DFT results

Cl⁻ + ZnCl·THF channel in gas-phase DEA to the adduct ZnCl2·THF, thf: tetrahydrofuran / B2GP-PLYP-D3(BJ)//ωB97X-D3(BJ) (remark: not checked against measurements) / 0 K thermochemical threshold energy 1.09 eV
non-crystalline In–Ga–Zn oxide with [In]:[Ga]:[Zn] = 2:2:1, In atom (bonded to 5 O at 2.01 to 2.31 Å), melt-quench model no. 4, without defects / LAK on r²SCAN geometries (remark: such values missed their lab check, which had only other elements; a learned potential made the glass) / nuclear quadrupole interaction constant C_Q(¹¹⁵In) -351 MHz
m-HfO2, C_O defect, 4-fold Hf-coordinated O site, mean distance 2.20 Å, total magnetic moment 1 μB for q = -1 and 0 μB for q = -2 / HSE06 (remark: one charge is never the lowest (negative U); such values missed their lab check) / photoluminescence linewidth at 0 K for recombination of a conduction-band electron with the defect in charge state -1 0.50 eV
surface reaction cyclo[CH(CH3)CH2CH2CH2CH2](ads) → cyclo[C(CH3)CH2CH2CH2CH2](ads) + H(ads) on Al3Sc(111) with mixed Al/Sc termination / RPBE//rev-vdW-DF2 (remark: not checked against measurements) / reaction energy at infinite separation of the adsorbed species 0.87 eV
amorphous SiO2 surface with OH at an areal density of 4.1 nm⁻², C atom (in a molecule with no bond to the surface; bonded to 3 H and N; one of 2 alike) of intact adsorbed HNMe2, adsorbed at an areal density of 0.69/nm² / r²SCAN ΔSCF on r²SCAN+rVV10 geometries (remark: its lab check passed, but had no case like this; one small patch, and a learned potential made the glass; the surface is metastable, as it has a lower form; at best metastable, as a reacted form is lower) / binding energy E_b of the carbon 1s level with respect to the vacuum level of the surface without adsorbates (calibrated to one measured line) 291.45 eV
Ruddlesden–Popper (RP) compound Sr4Ti3O10, (001) film at -0.5% biaxial strain, space group Cmce / r²SCAN+rVV10 (remark: not checked against measurements) / strain energy relative to the unstrained cell 10.3 meV per formula unit / avg. in-plane stress (tensile +, compressive −) -1.6 GPa
W [Im-3m], off-center C on W's site / r²SCAN + defect scattering theory (remark: spin-orbit coupling would change it) / residual resistivity per atomic percent in the dilute limit 12.8 μΩ cm per at.%
rutile-phase TiO2 with 1 substitutional Hf on the Ti sublattice per 8-formula-unit supercell, (001) epi film, biaxial strain -2%, SG C2/m, ideal rutile axes a ≤ b / LDA (remark: the same calculation in PBEsol on the r2SCAN+rVV10 structure missed its lab check) / optical dielectric constant along the a axis 7.15 / ε_∞ along b 7.15 / high-frequency relative permittivity parallel to the c axis 8.17
hydrogenated amorphous silicon-carbon alloy (a-SiC:H) with 42 at.% H (model composition Si40C44H60), reaction Si-CH3 + H2O → Si-OH + CH4 of one molecule with one Si-CH3 bond, at one 1.89 Å bond picked for a low product, with the attacked Si bonded to 3 C and 1 Si, and the leaving C to 3 H and 1 Si at angles of 107°, 107° and 119° to the bond, with the molecule beside it, before it reacts / r²SCAN+rVV10 (remark: the glass is a bond-switching model) / q_Bader(attacked Si) 2.10 e / Bader charge on the leaving C atom -0.66 e / Bader charge of the molecule-derived O -1.27 e / AIM charge on the hydrogen atom being transferred 0.60 e
elementary step *AlCl → *Al + *Cl on Ir(111) / r²SCAN+rVV10//rev-vdW-DF2 (remark: the same calculation in rev-vdW-DF2 missed its lab check) / activation energy (E_a) relative to the adsorbed reactant state 1.35 eV / E_a,app (from the gas-phase reactant) -2.84 eV
Si, Au_Si defect, most favourable atomic arrangement for each defect charge / HSE06 (remark: the spin is unsure) / formation energy change ΔE_form of the defect in charge state 0 for a -1.5% hydrostatic change in cell volume 22 meV / formation energy change ΔE_form of the defect in charge state 0 for a +1.5% hydrostatic change in cell volume -23 meV / change in defect formation energy at -2% biaxial strain in the (001) plane, most favorable orientation, charge state 0 -247 meV / change in defect formation energy at +2% biaxial strain in the (001) plane, most favorable orientation, charge state 0 -282 meV / formation enthalpy change of the defect in charge state 0 with uniaxial loading along [110] to +1% strain, preferred orientation -108 meV
NH3 adsorbed on hydroxylated hexagonal La2O3(0001), with 10.0 OH per nm², coverage 0.83 per nm², intact / r²SCAN+rVV10 (remark: one of several forms of this termination; the surface is metastable, as it has a lower form; a bond of the surface opens) / slab deformation energy 0.20 eV / E_def(adsorbate) 0.01 eV / adsorbate-slab interaction energy, excluding deformation energies -0.90 eV / non-local van der Waals contribution to the adsorption energy -0.15 eV / ΔE_ZPE on adsorption 0.08 eV / largest harmonic wavenumber of the adsorbed species 3578 cm-1
interstitial H in non-crystalline In-Zn oxide of metal ratio In:Zn = 1:3, model 2 (153 atoms/cell) / r²SCAN + transition-state theory (remark: a learned potential made the glass; the activation energy is too high, to judge by measurements) / Arrhenius E_a of defect diffusivity D, charge +1, 100–400 °C 1.48 eV / log10 D_0 (cm²/s), q = +1, 100–400 °C -0.4
gaseous BrF4, name: bromine tetrafluoride / ωB97X-D3(BJ) / vibrational zero-point energy 0.226 eV / lowest harmonic vibrational frequency 137 cm-1 / highest normal-mode frequency (harmonic) 626 cm-1
clean C54-TiSi2(001), surface Ti atom (bonded to 8 Si, and to F of the adsorbate; 0.1 Å above the adsorbate-free surface's top heavy atom) beside intact adsorbed MoF6, adsorbed at an areal density of 0.64/nm² / PBEsol ΔSCF on r²SCAN+rVV10 geometries (remark: its lab check passed, but had no case like this; the thin slab distorts; the surface is metastable, as it has a lower form; partly dissociated, with a bond stretched by over 18%; at best metastable, as a reacted form is lower; a bond of the surface opens) / ΔBE(Ti 2p3/2) vs. the substrate peak 0.81 eV
a-Ta2O5 slab with 4.7 surface OH per nm², inhibitor layer of trimethoxy(propyl)silane (bound by Si(nPr)(OMe)3 + H* → SiC5H13O2* + CH4O), 1.27 nm² periodic slab model / rev-vdW-DF2//r²SCAN+rVV10 (remark: r2SCAN+rVV10 missed its lab check on layers' densities and losses; one patch of a glass that a learned potential made; the slab has a lower form) / mean reaction energy of the molecules added between 0 and 0.8 per nm² -1.21 eV / mean reaction energy of the molecules added between 0.8 and 1.6 per nm² -0.88 eV / mean reaction energy of the molecules added between 1.6 and 2.4 per nm² -0.59 eV
m-ZrO2, O vacancy, 1×10²⁰ cm⁻³ of +2 charged defects on 4-coordinated O sites, excluding scattering by free electrons and holes, mean over crystal directions / HSE06 (partly with r²SCAN force constants) + T-matrix and Boltzmann transport (remark: the same calculation in r2SCAN missed its lab check on dopants that give free carriers; the defect's scattering is probably a little low; the host's anharmonic force constants fit less well than usual; a lower structure may have been missed; this charge state may not be the stable one) / lattice thermal conductivity (T = 300 K, boundary mean free path Λ_b = 20 nm) 4.44 W/m-K / lattice thermal conductivity (T = 300 K, boundary mean free path Λ_b = 100 nm) 6.41 W/m-K / lattice thermal conductivity (T = 300 K, boundary mean free path Λ_b = 1000 nm) 8.56 W/m-K
non-crystalline In–Ga–Zn oxide with [In]:[Ga]:[Zn] = 5:1:6, In atom (with a share of the trapped electrons; neighbours O at 2.11, 2.13, 2.16 and 2.65 Å; nearest metal In at 2.78 Å; 4.52 Å from the defect) at interstitial H (charge -1; as a hydroxyl; nearest metals Zn at 2.4 Å, In at 2.6 Å, In at 2.8 Å, In at 2.9 Å and In at 3.1 Å) / r2SCAN (remark: not checked against measurements; a learned potential made the glass; metals trap two of the electrons, and in HSE06 such forms are almost never as stable as charge +1; includes a lasting rearrangement of the glass; without the cell's charged background, about 0.2 eV higher per unit of positive charge; with the core hole its sign may differ) / initial-state chemical shift of the In 1s binding energy from its mean in the defect-free film 0.31 eV / initial-state contribution to the In 1s binding energy shift, referenced to the same atom with no defect present 0.23 eV
Pt [#225], one nitrogen atom captured by a single vacancy, nitrogen uptake from NH3 with H2 evolution, at a site bordered by 4 Pt, counting the cost of creating the vacancy / RPBE on rescaled r²SCAN geometries (remark: not checked against measurements; run without spin, though r2SCAN would give the crystal moments; a site further from the vacancy may bind it more) / solution energy E_sol excluding zero-point energy 3.57 eV / energy of solution corrected for zero-point vibrations using r2SCAN frequencies 3.18 eV
Al3Nb [#139], Nb_Al defect, Strukturbericht D022, Wyckoff position of multiplicity 4, point symmetry -4m2 / PBEsol + dilute-defect thermodynamics with r²SCAN vibrations (remark: not checked against measurements) / base-10 logarithm of the equilibrium number of defects per lattice site at 400 °C in the stoichiometric compound -16.7 / log10 of the equilibrium defect concentration per lattice site at 400 °C with 0.2 at.% excess Al -29.8 / log10 of the equilibrium defect concentration per lattice site at 400 °C with 0.2 at.% excess Nb -6.8
non-crystalline In–Ga–Zn oxide with [In]:[Ga]:[Zn] = 4:2:3, Ga atom (bonded to 5 O at 1.84 to 2.10 Å), melt-quench model no. 1, without defects / HSE06 on r²SCAN geometries (remark: such values missed their lab check; a learned potential made the glass; the sign means little, as η is near 1) / ⁷¹Ga quadrupolar coupling constant C_Q 8.6 MHz
amorphous In-Ga-Zn oxide (In:Ga:Zn = 1:1:2), O atom (bonded to 2 In and 2 Zn; 3.90 Å from the defect) at an O vacancy holding one H (charge +1; as H on metal; the missing O was bonded to 3 In and 1 Zn; nearest metals Zn at 1.9 Å, In at 2.2 Å, In at 2.3 Å, In at 2.7 Å and Zn at 3.6 Å) / LAK on r²SCAN geometries (remark: such values missed their lab check; a learned potential made the glass; includes a lasting rearrangement of the glass; the sign means little, as η is near 1) / ¹⁷O C_Q 1.52 MHz
rutile TiO2 with 1 In for Ti and 1 interstitial Li in 8 formula units, lowest arrangement found, stress-free, space group P1, the ideal rutile cell's axes a ≤ b / PBEsol on r²SCAN+rVV10 geometries (remark: not checked against measurements) / mean Born dynamical charge of titanium in the a direction 5.38 e / site-averaged b-axis Born effective charge of titanium 5.80 e / ⟨Z*_cc⟩ of Ti 6.95 e / mean Born dynamical charge of indium in the a direction 3.75 e / site-averaged b-axis Born effective charge of indium 3.72 e / ⟨Z*_cc⟩ of In 4.11 e
gas-phase reaction GaI → Ga + I / ωB97M(2)//PBE0-D3(BJ) (remark: not checked against measurements; spin-orbit coupling is treated only roughly) / bond dissociation enthalpy (BDE) at 298 K 332.1 kJ mol⁻¹
fluorite CoSi2(110) under a thin melt-quenched Al2O3 layer, layer atom density 50 per nm², sample mean (N = 2), simulation cell area 120 Å² / r²SCAN + Boltzmann transport (remark: this method missed its lab check on pure metals; a learned potential made the layer; the bare face reconstructs in this cell) / diffuse scattering fraction 1 - p (0 for specular scattering) 0.788 / Δρ·d per surface, thick-film limit, averaged over current directions 13.67 μΩ cm nm / (ρ − ρ_bulk)·d per surface of a thick film, current parallel to [1-10] 14.39 μΩ cm nm / (ρ − ρ_bulk)·d per surface of a thick film, current parallel to [001] 12.97 μΩ cm nm
an isolated pair of neutral Kr and Au atoms, lowest electronic state found, relative to the separate atoms / scalar-relativistic PBE0 (remark: not checked against measurements) / potential energy of interaction with the atoms 2.4 Å apart 0.600 eV / potential energy of interaction with the atoms 2.6 Å apart 0.273 eV / potential energy of interaction with the atoms 2.8 Å apart 0.122 eV / potential energy of interaction with the atoms 3 Å apart 0.049 eV
gas-phase formation of CrO2(SiH3)Cl and HCl from CrO2Cl2 and SiH4 by silylation / CCSD(T)//ωB97X-D3(BJ) (remark: not checked against measurements; a large T1 diagnostic; a species has a lower, rearranged form) / ΔH_r(T = 298 K) 27.6 kJ mol⁻¹
reaction Rh(MeCp)(chd)(g) + 24 HCOOH(g) → Rh(s) + 36 CO(g) + 39/2 H2(g) + 12 H2O(g), chd: 1,3-cyclohexadiene / CCSD(T) with measured sublimation enthalpies / ΔH_rxn(298 K) 19.62 eV
the aqueous equilibrium [VO2(OH)2]⁻ + H4SiO4 ⇌ [VO2(H3SiO4)(OH)]⁻ + H2O, ligand, in any protonation state: silicate / DLPNO-CCSD(T)/CBS//B3LYP-D4 plus ωB97M-V/SMD solvation with no outer waters (remark: not checked against measurements, and ωB97M-V/SMD's mean absolute error on binding constants is 8.1 log units; a large T1 diagnostic) / log K_eq at 25 °C 2.4
non-crystalline In–Ga–Zn oxide with [In]:[Ga]:[Zn] = 1:3:6, Zn atom (bonded to 4 O; 2.71 Å from the defect) at interstitial H (charge -1; as a hydroxyl; nearest metals Ga at 2.3 Å, Zn at 2.4 Å, Zn at 2.7 Å, Zn at 2.8 Å and In at 3.0 Å) / r2SCAN (remark: not checked against measurements; a learned potential made the glass; metals trap two of the electrons, and in HSE06 such forms are almost never as stable as charge +1; without the cell's charged background, about 0.2 eV higher per unit of positive charge; with the core hole its sign may differ) / initial-state chemical shift of the Zn 1s binding energy from its mean in the defect-free film 0.22 eV / initial-state contribution to the Zn 1s binding energy shift, referenced to the same atom with no defect present 0.25 eV
an isolated pair of neutral Re and Pt atoms, lowest electronic state found, relative to the separate atoms / scalar-relativistic Hartree-Fock (remark: not checked against measurements) / potential energy of interaction with the atoms 1 Å apart 307.2 eV
β-ZrF4(100) plus one ZrF4 formula unit, reaction Zr* + 4 F* + Ga(NMe2)3(g) → ZrF3(NMe2)(g) + GaF(NMe2)2(g) at the added Zr atom (originally bonded to 6 F), in-plane supercell area: 1.54 nm2 / rev-vdW-DF2//r²SCAN+rVV10 (remark: r2SCAN+rVV10 missed its lab check on which materials etch) / overall reaction energy per atom removed 1.73 eV